First-principles data

Li2ZnSnS4 (Pc)
functional: r²SCAN+rVV10
volume: 21.1 A^3/atom

BeGeP2 (I-42d)
functional: r²SCAN+rVV10
volume: 17.4 A^3/atom

In12RhV3O28 (P1)
functional: r2SCAN
volume: 12.0 A^3/atom

Sr5Nb3O12F (P63/m)
functional: r²SCAN+rVV10
volume: 16.4 A^3/atom

NaTbO₂ (No. 141)
functional: r2SCAN
volume: 13.8 A^3/atom

Li4CrTiO6 (C2)
functional: r²SCAN+U
volume: 8.6 A^3/atom

CrB-type scandium monosilicide
functional: r2SCAN
volume: 18.1 A^3/atom

AgCuHgSnSe₄ (No. 82)
functional: r2SCAN
volume: 26.4 A^3/atom